First-principles data

compound, space group, case, functional, remark, result
AgCu, P4mm, -, DFT-PBEsol, -, "near-Fermi-level density of states (DOS, window half-width ≈ 0.4 eV) 0.284 states/eV per atom"
Ta5WC6, C2/m, "N_C (next to 4 Ta and 2 W), site fraction 1/18", r2SCAN+SOC, -, "near-Fermi-level density of states (DOS, window half-width ≈ 0.4 eV) 0.323 states/eV per atom"
Y2AuZn7, C222, "Al_Zn (site 2 of 5), site fraction 1/21", DFT-HSE06, -, "near-Fermi-level density of states (DOS, window half-width ≈ 0.4 eV) 0.428 states/eV per atom"
Re8CrFeSi6, I-42m, -, TASK, -, "near-Fermi-level density of states (DOS, window half-width ≈ 0.4 eV) 0.650 states/eV per atom; spin polarisation in the vicinity of the Fermi level -9.52 %; largest local magnetic moment (spin contribution) 2.759 Bohr magnetons"
Pt2NiGa, P4/mmm, "neutral Pt vacancy, 32-atom cell", DFT-PBEsol, -, "near-Fermi-level density of states (DOS, window half-width ≈ 0.4 eV) 0.874 states/eV per atom"
Ni2Ge, P-62m, -, SOGGA, -, "near-Fermi-level density of states (DOS, window half-width ≈ 0.4 eV) 0.504 states/eV per atom"
6R-tantalum disulfide, -, "Pb_Ta (site 2 of 2), site fraction 1/8", rVV10, -, "near-Fermi-level density of states (DOS, window half-width ≈ 0.4 eV) 0.470 states/eV per atom"
Mg7CuPb4, Fd-3m, dopants far apart, vdW-DF3-opt2, -, "near-Fermi-level density of states (DOS, window half-width ≈ 0.4 eV) 0.231 states/eV per atom"
MgTiCu4, F-43m, "Vac_Cu⁰, calculated in a cell of 24 atoms", v2-sregTM, -, "near-Fermi-level density of states (DOS, window half-width ≈ 0.4 eV) 0.702 states/eV per atom"
Zr5Ru, P4/mmm, "neutral Zr vacancy (site 1 of 3), 24-atom cell", DFT-r2SCAN, "doubtful: the average over energy may be far from the value at the Fermi level itself, and can even change the other way", "near-Fermi-level density of states (DOS, window half-width ≈ 0.4 eV) 1.066 states/eV per atom"
Ta5NbN3, R3, "Sb_Ta (site 3 of 3), site fraction 1/20", HSE03, -, "near-Fermi-level density of states (DOS, window half-width ≈ 0.4 eV) 0.387 states/eV per atom"
Ta3MoN2, P3m1, "C_N (next to 6 Ta), site fraction 1/8", DFT-HSE06, -, "near-Fermi-level density of states (DOS, window half-width ≈ 0.4 eV) 0.401 states/eV per atom"
Zr2PdCu3In2, P-4m2, "Ag_In, site fraction 1/8", DFT-PBEsol, -, "near-Fermi-level density of states (DOS, window half-width ≈ 0.4 eV) 0.343 states/eV per atom"
La2CoNiN, P4/mmm, -, DFT-PBEsol, -, "near-Fermi-level density of states (DOS, window half-width ≈ 0.4 eV) 0.636 states/eV per atom"
MgLa2Y, C2/m, "neutral Y vacancy, 32-atom cell", optPBE-vdW, -, "near-Fermi-level density of states (DOS, window half-width ≈ 0.4 eV) 1.373 states/eV per atom"
NpGe3, P4/mmm, "neutral Np vacancy, 32-atom cell", DFT-HSE06, -, "near-Fermi-level density of states (DOS, window half-width ≈ 0.4 eV) 0.402 states/eV per atom; spin polarisation in the vicinity of the Fermi level 2.62 %; net μ_spin per cell 3.977 Bohr magnetons; largest local magnetic moment (spin contribution) 3.460 Bohr magnetons"